Simulation summary

At the r2SCAN+rVV10 level, P (Cmce) (black-phosphorus-type structure, axes a < c < b, in tension along [010], other stresses relaxed) (remark: past the first instability in r2SCAN+rVV10) shows a bond length d of the most stretched P–P pair at a tensile strain of 7.5% of 2.255 Å, a bond length d of the most stretched P–P pair at a tensile strain of 10% of 2.256 Å, a bond length d of the most stretched P–P pair at a tensile strain of 12.5% of 2.256 Å and a bond length d of the most stretched P–P pair at a tensile strain of 15% of 2.255 Å.